- rutile-type TiO2 with 1 Er and 1 Ta substituted on the Ti sublattice per 8-formula-unit cell, lowest-energy ordering found, stress-free Cm structure, ideal rutile setting with a ≤ b, clamped single-domain response at 0 K: DFT (LDA) (remark: the same calculation in r2SCAN+rVV10 missed its lab check; the cell is polar, so this may be a frozen ferroelectric's response; undoped rutile TiO2 comes out much too soft) average static dielectric constant 118, εs along a 127, static κ along the b axis 127, static relative permittivity along the c axis 102
- H interstitial in amorphous Ga-Zn-O (Ga:Zn = 2:1), defect charge -1, H bridging Ga and Zn at 1.63 and 1.76 Å respectively, H to nearest O 2.52 Å: DFT (r2SCAN) (remark: a learned potential made the glass; this method's wavenumbers just missed their lab check) highest H vibrational frequency in the harmonic approximation 1798 cm⁻¹, net charge on H by Bader partitioning -0.47 e
- Ir1 Si1 [#62], freestanding 0.55-nm-thick (100)-oriented thin film, 6 atomic layers thick, Si surface and Ir subsurface layers on each side, 1.00 Å apart before relaxation: PBEsol + non-self-consistent spin-orbit coupling on rescaled r2SCAN geometries electronic density of states at the Fermi energy, N(EF) 0.611 states/(eV atom)
- the gas-phase reaction Sn(vinyl)4 → Sn(vinyl)3 + vinyl: CCSD(T)//PBE0-D3(BJ) (remark: not checked against measurements) enthalpy of bond dissociation at 298 K 321.4 kJ mol⁻¹
- amorphous SiO2, one CO molecule, at one cell's bottleneck, in a ring of 9 Si and 9 O atoms, centred 2.25 Å from the nearest atom of the undisturbed glass, closest contact C to O 2.56 Å: PBE0-D3(BJ) on r2SCAN+rVV10 geometries (remark: not checked against measurements; a learned potential made the glass) percolation barrier for permeation through the glass, measured from the free gas 0.78 eV, overall diffusion barrier along the optimal minimum-energy path (MEP) through the glass, referenced to the lowest-energy site 1.13 eV
- a-In–Ga–Zn–O with cation ratio In:Ga:Zn = 3:1:1, In atom (neighbours O at 2.08, 2.11, 2.13 and 2.16 Å; nearest metal Zn at 3.13 Å; 2.22 Å from the defect) with the most spin in its sphere at an O vacancy (charge +1; the missing O was bonded to 3 In and 1 Ga; nearest metals Ga at 1.7 Å, In at 2.2 Å, In at 2.5 Å, In at 2.9 Å and In at 3.4 Å): LAK on r2SCAN geometries (remark: not checked against measurements; a learned potential made the glass; the isotropic part lacks core polarization; this form is never the stable one in HSE06) isotropic part of the ¹¹⁵In hyperfine tensor 1880 MHz, smallest-magnitude eigenvalue of the In-115 hyperfine matrix 1811 MHz, ¹¹⁵In A-tensor principal value (middle by absolute value) 1817 MHz, A_max(¹¹⁵In) (hyperfine principal value of largest magnitude) 2013 MHz
- gaseous CoH2F, name: fluorodihydridocobalt: CCSD(T)//ωB97X-D3(BJ) (remark: not checked against measurements; a ground state's spin is unsure; a species has a lower, rearranged form; a structure keeps a stray imaginary mode) EA_ad 2.90 eV
- InMe3 adsorbed on GaN(0001), with NH2 on three in four of the top Ga atoms and NH3 on the rest, undissociated, 0.95 molecules/nm²: r2SCAN+rVV10 (remark: the slab has an unscreened polarization field) Bader charge on the adsorbate (net, positive for electron loss) -0.08 e, adsorption-induced vacuum level shift 0.69 eV
- gaseous As(NMe2)2, name: bis(dimethylamido)arsenic: CCSD(T)//ωB97X-D3(BJ) (remark: not checked against measurements) ionization energy without geometry relaxation 6.32 eV, adiabatic ionization energy 5.77 eV, vertical electron affinity 0.39 eV, EA_ad 0.91 eV, vertical detachment energy (VDE) of the anion 1.24 eV
- Cu [Fm-3m], interstitial Cl, under 1 bar of Cl2, if no compound forms: RPBE on rescaled r2SCAN geometries (remark: not checked against measurements; the small cell strains the interstitial, raising its energy) log₁₀ solubility of Cl (Cl/host atomic ratio) at 100 °C -58.4, log₁₀ solubility of Cl (Cl/host atomic ratio) at 400 °C -34.4, log₁₀ solubility of Cl (Cl/host atomic ratio) at 800 °C -23.3
- Co1 Si2 [#225], H substituting for Si in an off-center position: r2SCAN + defect scattering theory (remark: not checked against measurements) dilute-limit defect resistivity per at.% 20.5 μΩ cm per at.%
- amorphous In-Zn oxide (In:Zn = 1:5), Zn atom (bonded to 3 O and 1 H; to 3 O without the defect; 1.70 Å from the defect) at interstitial H (charge -1; as H on metal; nearest metals Zn at 1.6 Å, Zn at 1.7 Å, Zn at 2.7 Å, Zn at 2.8 Å and In at 2.8 Å): DFT (r2SCAN) (remark: such values missed their lab check; a learned potential made the glass; usually not the lowest form at this charge; the sign means little, as η is near 1) C_Q (e²qQ/h) of ⁶⁷Zn -17.7 MHz, EFG asymmetry parameter η 0.94